Within HSE06 on r2SCAN geometries, an In atom (with a share of the trapped electrons; neighbours O at 2.12, 2.15, 2.18 and 2.32 Å; nearest metal Ga at 2.81 Å; 1.89 Å from the defect) at an O vacancy (charge 0; the missing O was bonded to 1 In and 2 Ga; nearest metals Ga at 1.5 Å, In at 1.9 Å, Ga at 2.7 Å, Zn at 3.2 Å and Zn at 3.3 Å) in reduced-density amorphous InGaZnO₄ (ρ = 4.75 g cm⁻³) (remark: such values missed their lab check, which had only other elements; a learned potential made the glass) is found to have a ¹¹⁵In nuclear quadrupole coupling constant (C_Q) of 162 MHz and an asymmetry parameter of the nuclear quadrupole interaction of 0.09.
Within HSE06 on r2SCAN geometries, an In atom (bonded to 5 O at 2.04 to 2.18 Å) in amorphous InGaZnO_x (In/Ga/Zn molar ratio 10/1/1) (undefected host, quenched structure no. 3) (remark: such values missed their lab check, which had only other elements; a learned potential made the glass) is found to have a ¹¹⁵In nuclear quadrupole coupling constant (C_Q) of 250 MHz.
Within r2SCAN with semicore states, an In atom (bonded to 6 O at 2.09 to 2.22 Å) in amorphous In-Ga-Zn oxide (In:Ga:Zn = 3:1:2) (defect-free, quenched sample 2) (remark: such values missed their lab check, which had only other elements; a learned potential made the glass) is found to have a ¹¹⁵In nuclear quadrupole coupling constant (C_Q) of -164 MHz.
Within r2SCAN, an In atom (bonded to 7 O; 3.97 Å from the defect) at an O vacancy holding one H (charge +1; as H on metal; the missing O was bonded to 3 In; nearest metals In at 1.6 Å, In at 2.2 Å, In at 2.4 Å, In at 3.1 Å and In at 3.8 Å) in In₂O₃ (amorphous) (remark: such values missed their lab check, which had only other elements; a learned potential made the glass; includes a lasting rearrangement of the glass) is found to have a ¹¹⁵In nuclear quadrupole coupling constant (C_Q) of 224 MHz and an asymmetry parameter of the nuclear quadrupole interaction of 0.37.
An In atom (bonded to 5 O; to 6 O without the defect; 2.77 Å from the defect) at an O vacancy (charge +2; the missing O was bonded to 3 In and 1 Ga; nearest metals Ga at 1.6 Å, In at 2.1 Å, In at 2.5 Å, In at 2.8 Å and In at 3.3 Å) in amorphous InGaZnO_x (In/Ga/Zn molar ratio 4/1/1) was studied in HSE06 on r2SCAN geometries (remark: such values missed their lab check, which had only other elements; a learned potential made the glass), where its ¹¹⁵In nuclear quadrupole coupling constant (C_Q) equals -131 MHz.
An In atom (bonded to 6 O at 2.12 to 2.28 Å) in amorphous indium gallium oxide with an atomic In:Ga ratio of 3:1 (undefected host, quenched structure no. 3) was studied in r2SCAN with semicore states (remark: such values missed their lab check, which had only other elements; a learned potential made the glass), where its ¹¹⁵In nuclear quadrupole coupling constant (C_Q) equals 229 MHz.
Within r2SCAN, an In atom (bonded to 6 O; 3.44 Å from the defect) at interstitial H (charge -1; as a hydroxyl; nearest metals Zn at 2.3 Å, In at 2.6 Å, In at 2.7 Å, In at 3.0 Å and In at 3.0 Å) in amorphous InGaZnO_x (In/Ga/Zn molar ratio 2/1/1) (remark: such values missed their lab check, which had only other elements; a learned potential made the glass; it may ionize in a larger cell; metals trap two of the electrons, and in HSE06 such forms are almost never as stable as charge +1) is found to have a ¹¹⁵In nuclear quadrupole coupling constant (C_Q) of 271 MHz and an asymmetry parameter of the nuclear quadrupole interaction of 0.82.
Within r2SCAN, an In atom (bonded to 5 O; 3.75 Å from the defect) at an O vacancy (charge 0; the missing O was bonded to 1 In, 1 Ga and 2 Zn; nearest metals Ga at 1.7 Å, Zn at 1.9 Å, Zn at 2.0 Å, In at 2.9 Å and Ga at 3.2 Å) in amorphous InGaZnO_x (In/Ga/Zn molar ratio 4/2/3) (remark: such values missed their lab check, which had only other elements; a learned potential made the glass) is found to have a ¹¹⁵In nuclear quadrupole coupling constant (C_Q) of 208 MHz and an asymmetry parameter of the nuclear quadrupole interaction of 0.13.
Within LAK on r2SCAN geometries, an In atom (bonded to 5 O; 3.85 Å from the defect) at interstitial H (charge -1; as a hydroxyl; nearest metals In at 2.5 Å, In at 2.8 Å, In at 2.8 Å, In at 3.1 Å and In at 3.4 Å) in amorphous indium zinc oxide with an atomic In:Zn ratio of 2:1 (remark: such values missed their lab check, which had only other elements; a learned potential made the glass; metals trap two of the electrons, and in HSE06 such forms are almost never as stable as charge +1; includes a lasting rearrangement of the glass) is found to have a ¹¹⁵In nuclear quadrupole coupling constant (C_Q) of 267 MHz.